We ran LAK on a sheet of WSeS (+1.5% uniaxial strain along a shortest lattice vector) and found that its harmonic mean of the directional hole effective masses is 0.413 m₀.